Computed values

| formula | system | method | remark | result |
|---|---|---|---|---|
| gas-phase DEA pathway of HfO(OH)2 with HfO(OH)⁻ as the ionic fragment and OH as the neutral fragment | - | PBE0-D3(BJ)//ωB97X-D3(BJ) | not checked against measurements | thermochemical threshold at 0 K 3.55 eV |
| fourth transition state in the aqueous cleavage of the Ge-O bond of GeF3-OSiH3 (a cluster model of SiGe's oxide) by H3PO4 | 3 further explicit waters, etchant at 1 mol/L, associative path; at this point: H transfer | B3LYP-D4/C-PCM | - | germanium–oxygen separation along the bond to the leaving group 1.995 angstrom; absolute value of the imaginary frequency 423 cm^-1 |